ordered GaTe0.5S0.5 (P-6m2, No. 187), ordering with P3m1 symmetry, 0% of pairs unlike / MACE-MPA-0+D3(BJ) (machine-learned potential) / E_rel (reference: P-3m1 ordering, 0% unlike pairs) 3.081 meV atom⁻¹